DFT results

With DFT (r2SCAN), we obtain for YPt2Zn2 [I4/mmm] a width of the energy range where the principal components of Re ε differ in sign of 0.00 eV and an interband ε2 averaged over 800–2500 nm of 37.
Calculations on Hf2V3Mn [R-3m] with DFT (r2SCAN) yield a width of the energy range where the principal components of Re ε differ in sign of 0.00 eV and an interband ε2 averaged over 800–2500 nm of 41.
Calculations on Y3Mg3Zn2Ga [P-62m] with DFT (r2SCAN) yield a width of the energy range where the principal components of Re ε differ in sign of 0.00 eV and an interband ε2 averaged over 800–2500 nm of 35.
With DFT (r2SCAN), we obtain for Mg3In4Ga [I4/mmm] a width of the energy range where the principal components of Re ε differ in sign of 0.00 eV and an interband ε2 averaged over 800–2500 nm of 77.
With DFT (r2SCAN), we obtain for Au3InGe [P21/m] a width of the energy range where the principal components of Re ε differ in sign of 0.00 eV and an interband ε2 averaged over 800–2500 nm of 62.
Calculations on La2PdCu4Ga3 [P-4m2] with DFT (r2SCAN) yield a width of the energy range where the principal components of Re ε differ in sign of 0.00 eV and an interband ε2 averaged over 800–2500 nm of 40.
Calculations on TaBe3 [R-3m] with DFT (r2SCAN) yield a width of the energy range where the principal components of Re ε differ in sign of 0.00 eV and an interband ε2 averaged over 800–2500 nm of 39.
With DFT (r2SCAN), we obtain for TmAlB4 [Pbam] a width of the energy range where the principal components of Re ε differ in sign of 0.06 eV and an interband ε2 averaged over 800–2500 nm of 31.
With DFT (r2SCAN), we obtain for Mg2Ir5ZnP2 [P4/mbm] a width of the energy range where the principal components of Re ε differ in sign of 0.00 eV and an interband ε2 averaged over 800–2500 nm of 38.
Calculations on Sc2RhCu [Pmma] with DFT (r2SCAN) yield a width of the energy range where the principal components of Re ε differ in sign of 0.00 eV and an interband ε2 averaged over 800–2500 nm of 32.
With r2SCAN+rVV10, we obtain for CsTl4Sb2 [Cmmm] a width of the energy range where the principal components of Re ε differ in sign of 0.00 eV and an interband ε2 averaged over 800–2500 nm of 26.
With DFT (r2SCAN), we obtain for La2CuZn3Ga4 [P-4m2] a width of the energy range where the principal components of Re ε differ in sign of 0.00 eV and an interband ε2 averaged over 800–2500 nm of 29.